Calculated properties

monoclinic HfO2 [P21/c], C on O's site next to Sc on Hf's site, charge +1, spin 1, on the O site with 3 Hf at a mean 2.08 Å, about C1 symmetry by PBEsol on HSE06 geometries (remark: such values missed their lab check; the ground state is unsure; not corrected for spin contamination; values under 150 MHz may be the supercell's) -> axial ZFS D_SS from the spin-spin interaction alone 13130 MHz, unsigned ZFS E value (electron spin dipolar term only) 132 MHz
3C-silicon carbide, vacancy on the Si sublattice next to a substitutional P impurity at the Si site, 3C, q = 0, S = 3/2, approx. Cs point group by r2SCAN on HSE06 geometries (remark: such values missed their lab check; not corrected for spin contamination; values under 150 MHz may be the supercell's) -> axial ZFS D_SS from the spin-spin interaction alone 614 MHz, unsigned ZFS E value (electron spin dipolar term only) 9 MHz
hexagonal germanium dioxide, substitutional Y impurity at the Ge site next to a substitutional N impurity at the O site, net charge 0, spin quantum number 1, approx. C1 local symmetry by hybrid DFT (HSE06) (remark: such values missed their lab check; not corrected for spin contamination; values under 150 MHz may be the supercell's) -> axial ZFS D_SS from the spin-spin interaction alone 51606 MHz, unsigned ZFS E value (electron spin dipolar term only) 80 MHz
C [Fd-3m], Al on C's site next to a vacancy of C, charge -1, spin 1, about D3d symmetry by PBEsol on HSE06 geometries (remark: such values missed their lab check; not corrected for spin contamination) -> axial ZFS D_SS from the spin-spin interaction alone 776 MHz, unsigned ZFS E value (electron spin dipolar term only) 0.00 MHz